Computed values

## hydroxylated monoclinic HfO2(-111) with 2.3 terminal OH and 2.3 bridging OH per nm², after 4.6 exchanges per nm² of OH for F, one impact of a neutral 50 eV Ar atom, incident along the surface normal, aim point 0.1 Å from the topmost Hf, trajectory 1.88 Å from F (0.6 Å above the top) and 0.10 Å from Hf (0.4 Å below the top), T = 0 K, depth measured down from the topmost host atom (negative above)
r2SCAN molecular dynamics results
remark: the pseudopotentials make the closest collision's repulsion too high; one trajectory, not a mean
Ek(projectile) at t = 0.8 fs: 50.02 eV
Ek(projectile) at t = 5 fs: 50.06 eV
Ek(projectile) at t = 9.2 fs: 50.06 eV
Ek(projectile) at t = 13.4 fs: 49.40 eV
Ek(projectile) at t = 17.7 fs: 41.38 eV
Ek(projectile) at t = 22.7 fs: 1.62 eV

## H-passivated Si(111) (one H per top Si) after 5.2 per nm² of H-to-F exchange, one impact of a neutral 50 eV Ar atom, normally incident, aimed 1.28 Å from F at height 1.6 Å and 1.25 Å from Si at depth 0.1 Å, substrate temperature 0 K, depths relative to the highest substrate atom, negative above it
r2SCAN molecular dynamics results
remark: one trajectory, not a mean
Ek(projectile) at t = 0.8 fs: 50.01 eV
Ek(projectile) at t = 5 fs: 49.91 eV
Ek(projectile) at t = 9.2 fs: 48.90 eV
Ek(projectile) at t = 13.4 fs: 44.45 eV
Ek(projectile) at t = 17.8 fs: 38.99 eV
Ek(projectile) at t = 22.5 fs: 37.70 eV